GGA-PBEsol gives LiNi2AsP (No. 63) a ΔHf of -0.52 eV/atom.
r²SCAN predicts that HfSi3C4 (R3m) has a calculated E_gap of 1.52 eV.
r²SCAN gives Mg3N2 (No. 167) (uniaxially strained by -0.5% along [0001]) a unit-cell parameter a of 5.383 Å, a lattice parameter c of 14.18 Å, a ρ_calc of 2.826 g/cm3, a mean distance to the closest neighbouring atom of 2.085 Å, a shortest Mg–X distance (X in the first shell) of 2.085 Å and a largest Mg–ligand distance in the first coordination shell of 2.194 Å. In experiments on unstrained Mg3N2 (Ia-3), the density is 2.71 g/cm³ (specific gravity).
HSE12s gives Zr4AgGa (I422) a volume per atom of 20.9 Å³/atom.